According to LDA, a neutral missing As atom (next to 1 B) in AlBAs2 (R3m) (28-atom host supercell) has a total magnetization of the cell of 0.926 μB and a largest local spin magnetic moment μ_spin of 0.092 μB.

At the AM05 level, hexagonal MnNiGe (P63/mmc) shows a density of electronic states g(E) within roughly 0.4 eV on either side of the Fermi level of 0.719 states/eV per atom, a spin polarization around the Fermi energy of -18.83 % and a largest local spin magnetic moment μ_spin of 2.744 μB.

At the PBEsol0 level, a neutral In antisite on the Sc site (site 2 of 3) in Sc5InN6 (scandium indium nitride) (P2/m) (24-atom host supercell) shows a calculated widest band gap in the vicinity of the Fermi level of 2.751 eV and a calculated E_gap (HOMO-LUMO) of 2.751 eV.

At the PBE+D3(BJ) level, FeS (iron sulfide) (P4/nmm) shows a density of electronic states g(E) within roughly 0.4 eV on either side of the Fermi level of 0.584 states/eV per atom.

At the PBE+D3(BJ) level, Cl at the S position (next to 3 W) in TaWS4 (tantalum tungsten sulfide) (P-6m2) (substituted fraction x = 1/16) shows a density of electronic states g(E) within roughly 0.4 eV on either side of the Fermi level of 0.378 states/eV per atom.

At the GGA-PBE level, BiGaO3 (bismuth gallium oxide) (R32) shows an incompressibility of 141 GPa.

At the GGA-PBE level, a neutral missing K atom in perovskite KNiF3 (40-atom host supercell) shows a calculated widest band gap in the vicinity of the Fermi level of 1.415 eV and a calculated E_gap (HOMO-LUMO) of 0.000 eV. Measurements on undoped KNiF3 (cubic perovskite, Pm-3m) find a band gap of 6.2 eV (approximate value).

At the GGA-PBEsol level, ordered ZnSe0.8Te0.2(100) (I-4m2) (8.1 Å thin film) shows a CBM depth below vacuum of 3.75 eV.

At the GGA-PBEsol level, GaAl2Sb3 (gallium aluminum antimonide) (Imm2) shows a calculated lowest direct bandgap of 0.894 eV.

According to PBE+D3(BJ), MoVS3Se (P3m1) has a density of electronic states g(E) within roughly 0.4 eV on either side of the Fermi level of 0.325 states/eV per atom, a spin polarization around the Fermi energy of -25.25 % and a largest local spin magnetic moment μ_spin of 0.678 μB.

At the GGA-PBEsol level, a neutral missing Nb atom (site 1 of 2) in HfNb3N4 (hafnium niobium nitride) (Imm2) (32-atom host supercell) shows a mean radial displacement of the defect's first coordination shell (positive outward) of 0.058 angstrom and a max. displacement of host atoms of 0.098 angstrom.

According to PW91, the (0001) surface plane of 4H diamond (C) (P63/mmc) (H-passivated thin film, t = 16.5 Å) has an excess energy per unit surface area vs. the bulk and free H2 molecules of -1.058 J m-2.

According to PBE0@PBE, ordered CaCl1.5Br0.5(11-20) (P-6m2) (7.1 Å thin film) has a calculated lowest direct bandgap of 6.207 eV.

According to GGA-PBEsol, a slab model of the (111) surface of CoSi2 (cobalt silicide) (t ≈ 9 Å, outermost Si atoms replaced with V) has a work function of 3.36 eV.

According to LDA, BaSrTiSnO6 (Pmm2) has an incompressibility of 164 GPa.

According to PBE0@PBE, rhombohedral In2O3(0001) (4.9 Å thin film) has a calculated bandgap energy of 3.30 eV. When bulk In2O3 (corundum (α), R-3c) is measured, the optical gap is 3.7 eV.

At the GGA-PBEsol level, intermetallic PtPdZn2(010) (Cmcm) (8.1 Å thin film) shows a work function of 4.67 eV.

At the SevenNet-l3i5+D3(BJ) (machine-learned potential) level, ordered Hf0.5Zr0.5S0.5Se1.5 (Pm) shows a formation energy of -1.41 eV atom⁻¹.

At the HSE level, the (100) surface plane of SnSi2 (tin silicide) (C2/m) (H-passivated thin film, t = 12.3 Å) shows a calculated lowest direct bandgap of 1.235 eV.

At the MACE-MPA-0 (machine-learned potential) level, ScCuTe2 (P3m1) shows a formation energy of -0.79 eV atom⁻¹.

At the rev-vdW-DF2 level, a neutral Mo interstitial in 2H-MoSe2 (P63/mmc) (24-atom cell) shows a max. displacement of host atoms of 1.042 angstrom.

According to PET-OMat-S (machine-learned potential), PtPd3Ge4 (platinum palladium germanide) (Cmc21) has an incompressibility of 127 GPa.

At the r²SCAN level, cotunnite HfO2(001) (6.5 Å thin film) shows a CBM depth below vacuum of 2.64 eV. In experiments on HfO2 (phase not stated), the electron affinity is 2.5 eV.

At the GGA-PBE level, the (0001) surface plane of Pt2Si3 (platinum silicide) (P63/mmc) (6.0 Å thin film) (remark: doubtful) shows a density of electronic states g(E) within roughly 0.2 eV on either side of the Fermi level of 0.363 states/eV per atom.

According to GGA-PBE, a neutral missing Hf atom in ordered Hf0.5Zr0.5O2 (P21/m) (24-atom host supercell) (remark: doubtful) has a total magnetization of the cell of 4 μB and a largest local spin magnetic moment μ_spin of 0.613 μB.

At the HSE06@PBE level, the (100) surface of YTaO4 (P21) (15.5 Å film) shows an ionization energy of 7.95 eV.

At the GGA-PBEsol level, intermetallic Fe3CoPdNi(010) (Cm) (5.4 Å thin film) shows an average distance from each atom to its closest neighbor of 2.406 angstrom, a geometric slab thickness excluding atomic radii of 3.889 angstrom and a shortest interatomic distance d_min of 2.360 angstrom.

At the GGA-PBE level, the (001) surface of CsBSe3 (P21/c) (11.8 Å film) shows a CBM depth below vacuum of 3.04 eV.

According to r²SCAN, PdNiGeSi(010) (Pmn21) (5.7 Å thin film) (remark: doubtful: it includes the strain energy of another functional's geometry) has a surface formation energy of 1.40 J m-2.

At the AM05 level, rutile VO2 (P42/mnm) shows a total magnetic moment per atom of 0.32 Bohr magnetons per atom.

At the HSE06@PBE level, a slab model of the (110) surface of InSb (indium antimonide) (t ≈ 9 Å, outermost Sb atoms replaced with As) shows a calculated lowest direct bandgap of 0.948 eV.

At the r²SCAN level, a two-dimensional (2D) nanosheet of ZrSn2S6 (zirconium tin sulfide) shows an ionization energy of 6.99 eV.